Calculated properties

Task: estimate the PBEsol result for NiAs-type SnCu ([0001]–[11-20] shear strain: +4.5%) (remark: without LO-TO splitting).
Answer: highest zone-center phonon frequency 236 cm-1